Q: What does r2SCAN give for CaIrInGa intermetallic in Cmc2_1?
A: The electrons per atom (filled shells, Ga 4s) is 1.2, the band centre from the Fermi level (filled shells, Ga 4s) is -6.48 eV, the electrons per atom (filled shells, Ga 4p) is 2.3 and the band centre from the Fermi level (filled shells, Ga 4p) is -3.03 eV.

Task: estimate the r2SCAN result for Ba3Ag2Zn3 intermetallic in Cmcm.
Answer: electrons per atom (filled shells, Ba 5p) 6.0, band centre from the Fermi level (filled shells, Ba 5p) -14.21 eV, electrons per atom (filled shells, Ag 4d) 9.9, band centre from the Fermi level (filled shells, Ag 4d) -5.09 eV, electrons per atom (filled shells, Zn 3d) 10 and band centre from the Fermi level (filled shells, Zn 3d) -7.45 eV

Q: What does r2SCAN give for PrRhZn intermetallic in Pnma?
A: The electrons per atom (filled shells, Pr 5d) is 2.4, the band centre from the Fermi level (filled shells, Pr 5d) is -2.37 eV, the electrons per atom (filled shells, Rh 4d) is 8.6, the band centre from the Fermi level (filled shells, Rh 4d) is -2.25 eV, the electrons per atom (filled shells, Zn 3d) is 10 and the band centre from the Fermi level (filled shells, Zn 3d) is -7.19 eV.

Task: estimate the r2SCAN+U+rVV10 result for potassium cobalt rhodium chloride (KCoRhCl6) in C2.
Answer: electrons per atom (filled shells, Cl 3p) 5.5 and band centre from the valence band top (filled shells, Cl 3p) -2.67 eV

Q: What does r2SCAN give for Pr3Si2S8Br in C2/c?
A: The electrons per atom (filled shells, Pr 5d) is 1.7, the electrons per atom (filled shells, Si 3p) is 2.2, the electrons per atom (filled shells, S 3p) is 4.7, the band centre from the valence band top (filled shells, S 3p) is -2.03 eV, the electrons per atom (filled shells, Br 4p) is 5.5 and the band centre from the valence band top (filled shells, Br 4p) is -1.52 eV.

Task: estimate the r2SCAN+rVV10 result for copper manganese indium telluride (CuMnIn2Te4) in I-42m.
Answer: electrons per atom (filled shells, Cu 3d) 9.8, band centre from the Fermi level (filled shells, Cu 3d) -3.09 eV, electrons per atom (filled shells, Mn 3d) 5.4, band centre from the Fermi level (filled shells, Mn 3d) -4.03 eV, electrons per atom (filled shells, In 5s) 1.3 and band centre from the Fermi level (filled shells, In 5s) -6.36 eV

Q: What does r2SCAN give for TlLa2InO6 in P21/c?
A: The electrons per atom (filled shells, Tl 6s) is 0.7, the band centre from the valence band top (filled shells, Tl 6s) is -5.49 eV, the electrons per atom (filled shells, Tl 6p) is 0.7, the band centre from the valence band top (filled shells, Tl 6p) is -2.69 eV, the electrons per atom (filled shells, La 5d) is 1.1 and the band centre from the valence band top (filled shells, La 5d) is -2.31 eV.

Q: What does r2SCAN+U give for scandium aluminum chromium oxide (Sc2AlCrO6) in R3?
A: The electrons per atom (filled shells, O 2p) is 5.0 and the band centre from the valence band top (filled shells, O 2p) is -3.08 eV.